Simulation summary

| Formula | Space group | Functional | Result |
|---|---|---|---|
| Hf5SiN8 | F-43m | PBE | density 9.809 g/cm^3; average distance from each atom to its closest neighbor 2.011 Å; unit-cell edge length a 8.876 Å; average distance from the Hf site to its first coordination shell 2.178 Å |
| VWSSe3 | P3m1 | rev-vdW-DF2 | density 7.220 g/cm^3; average distance from each atom to its closest neighbor 2.477 Å; unit-cell edge length a 3.276 Å; c-axis length 12.47 Å; average distance from the W site to its 6 nearest neighbors 2.560 Å |